Compound  Symmetry  Functional  Result
CsFe2As2  I4/mmm  DFT (r2SCAN)  G 24.9 GPa; E 60.5 GPa; Poisson's ratio σ 0.22; D_calc 5.39 g/cc; bulk modulus −V(∂P/∂V) 35.4 GPa; universal anisotropic index 0.18
monoclinic HfTi₂Ni₂Pd₂As₄  Pm, #6  DFT (r2SCAN)  ΔEf -0.8 eV per atom